{"compound": "Zn8Se7S", "space_group": "F-43m", "system": "(110) slab, terminated by Zn4Se4 over Zn4Se3S, from the bulk band edges", "method": "DFT-HSE06", "VBM depth below vacuum [eV]": 6.35}
{"compound": "SrGa2O4", "space_group": "P21/c", "system": "(010) surface, ending in O over 2 O, from the bulk band edges", "method": "DFT-HSE06", "VBM depth below vacuum [eV]": 8.00}
{"compound": "V2O3", "space_group": "Iba2", "system": "(011) surface, ending in O over VO, O and 2 V, from the bulk band edges", "method": "DFT-HSE06", "VBM depth below vacuum [eV]": 5.07}
{"compound": "Mg5CdO6", "space_group": "C2/m", "system": "(131) surface, ending in O over Mg5CdO4, from the bulk band edges", "method": "DFT-HSE06", "VBM depth below vacuum [eV]": 5.54}
{"compound": "Cd3ZnO4", "space_group": "Pmn21", "system": "(010) slab, terminated by Cd2O2 over CdZnO, from the bulk band edges", "method": "DFT-r2SCAN", "VBM depth below vacuum [eV]": 5.70}
{"compound": "NH4BePO4", "space_group": "Pna21", "system": "(110) slab, terminated by half a plane of O over 2 H, from the bulk band edges", "method": "DFT-r2SCAN", "VBM depth below vacuum [eV]": 6.65}
{"compound": "Sr3Ti2O5F4", "space_group": "I4/mmm", "system": "(001) slab, terminated by half a plane of F over Sr, from the bulk band edges", "method": "DFT-HSE06", "VBM depth below vacuum [eV]": 7.95}
{"compound": "BaCu2SnSe4", "space_group": "Ama2", "system": "(010) slab, terminated by Se over 2 Ba, from the bulk band edges", "method": "DFT-HSE06", "VBM depth below vacuum [eV]": 4.09}
{"compound": "Ge2O3", "space_group": "R-3", "system": "(0001) slab, terminated by Ge over 3 O, from the bulk band edges", "method": "DFT-HSE06", "VBM depth below vacuum [eV]": 5.96}
{"compound": "half-Heusler ScPtSb", "system": "(110) slab, terminated by ScPtSb over ScPtSb, from the bulk band edges", "method": "DFT-HSE06", "VBM depth below vacuum [eV]": 4.06}
{"compound": "VIrGe", "space_group": "F-43m", "system": "(100) surface, ending in Ir over VGe, from the bulk band edges", "method": "DFT-HSE06", "VBM depth below vacuum [eV]": 5.32}
{"compound": "CdSiP2 chalcopyrite", "system": "(001) slab, terminated by half a plane of P over CdSi, from the bulk band edges", "method": "DFT-r2SCAN", "VBM depth below vacuum [eV]": 5.86}